Simulation summary

HSE06 on r²SCAN+rVV10 geometries predicts that a freestanding (111)-oriented HfO2 thin film 2 cation layers thick, cut from the ferroelectric orthorhombic Pca2_1 phase (polar c axis, 4 O replaced with F (2 F per O) on each face of a 45 Å² surface cell) (remark: not checked against measurements; includes the effect of the field from its faces' net charge; it may have no barrier to the lower form; only metastable) has an area-normalized excess energy ΔE/2A (average of both faces, relative to the crystal and free HF and H2O at 0 K) of -0.616 J/m², an E − E_ref (ref.: bulk monoclinic P21/c with isolated HF and H2O at 0 K) of -359.6 meV per cation and an E_sub per substitution of 2 F for one O on the pristine slab, using HF and producing H2O (negative when energetically favoured) of -1.290 eV.